Calculated properties

compound & symmetry & case & functional & remark & result \\
\hline
Mg5Rh6Te & Cmmm & (0 1 0) surface plane, 6.6 Å thick & BEEF-vdW & doubtful: it includes the strain energy of another functional's geometry & surface energy 1.61 J/m² \\
LaPS & Pnma & germanium atom occupying a phosphorus lattice site, 1 of 8 replaced & HSE06 & doubtful: a hybrid seldom loses a moment, so this one has probably kept a false state from its start & calculated gap between filled and empty levels 0.000 eV; net spin moment of the cell 0.000 μB; largest spin moment on one atom 0.000 μB \\